Simulation summary

Q: What does vdW-DF3-opt1 give for ordered PbSe0.375Te0.125S0.5 (Pm, #6) (remark: doubtful: it includes the strain energy of another functional's geometry)?
A: The Pb8Se3Te5–Pb8Se3S5 mixing energy (P2/m endmembers as reference) is 14.73 meV atom⁻¹.